{"formula": "TaW2Mo2C5", "sg": "P3m1", "case": "pressure: 1.5 GPa", "xc": "DFT (PBE)", "average volume per atom [Å^3/atom]": 10.6}
{"formula": "CuBr2", "sg": "P4/mmm", "xc": "DFT (LDA)", "mean carrier speed at the Fermi energy [10⁵ m/s]": 4.831, "C11 [GPa]": 133.2, "C12 [GPa]": 41.99, "C13 [GPa]": 11.14, "C33 [GPa]": 10.87, "C44 [GPa]": -2.65}
{"formula": "cinnabar-type CdTe", "xc": "DFT (PBE)", "D_calc [g cm⁻³]": 6.176, "avg. NN distance rNN [angstrom]": 2.892, "a-axis length [angstrom]": 4.619, "c lattice constant [angstrom]": 10.48, "Cd-site bond length averaged over the 2 nearest neighbours [angstrom]": 2.892, "observed": "CdTe (F-43m): density = 5.86 g/cm³ (300 K)"}
{"formula": "AuPSn2O6", "sg": "Pmm2", "xc": "HSE06@PBE", "calculated band gap [eV]": 1.26}
{"formula": "Ni4N", "sg": "P-43m", "xc": "DFT (PBEsol)", "average volume per atom [Å^3/atom]": 10.3}
{"formula": "wurtzite GaSb", "sg": "P63mc", "xc": "RPBE", "remark": "doubtful", "C44 [GPa]": 22.38, "Poisson's ratio νH in the Hill approximation": 0.230, "empirical Vickers hardness estimate [GPa]": 3.991, "longitudinal acoustic velocity (polycrystalline average) [km/s]": 3.836, "polycrystalline transverse sound velocity [km/s]": 2.271, "Debye temperature ΘD from the average sound velocity [K]": 238.3, "observed": "GaSb (F-43m): microindentation hardness = 469 kgf/mm², or 4.6 GPa, longitudinal speed of sound = 4.3 km/s, transverse speed of sound = 2.52 km/s; GaSb (zincblende, F-43m): Poisson's ratio = 0.31, Debye temperature = 269 K (calorimetric, low-temperature limit)"}
{"formula": "Al3BN4", "sg": "P3m1", "case": "pressure: 4 GPa", "xc": "HSE06@PBE", "calculated band gap [eV]": 5.97}
{"formula": "SnSi3C2Ge2", "sg": "Pmm2", "case": "(001) plane strained biaxially by +1.6%", "xc": "MACE-MPA-0 (machine-learned potential)", "remark": "doubtful: it relaxed to a cell whose proportions differ from the given one's by over 8%", "ΔE vs. the undeformed cell [meV/atom]": 2.799, "average in-plane stress (tensile positive) [GPa]": 1.694}
{"formula": "SnWO5", "sg": "I4mm", "xc": "DFT (r2SCAN)", "a-axis length [angstrom]": 5.298, "c lattice constant [angstrom]": 9.294, "D_calc [g cm⁻³]": 4.871, "avg. NN distance rNN [angstrom]": 1.860}
{"formula": "PbFe2TiO6", "sg": "R3", "xc": "SevenNet-l3i5 (machine-learned potential)", "average volume per atom [Å^3/atom]": 12.0}
{"formula": "MgZnCl4", "sg": "C2/m", "xc": "HSE06@PBE", "calculated band gap [eV]": 5.86}
{"formula": "HfMoN2", "sg": "P-6m2", "case": "+0.8% [1-100] uniaxial strain", "xc": "DFT (PBEsol)", "average volume per atom [Å^3/atom]": 12.4}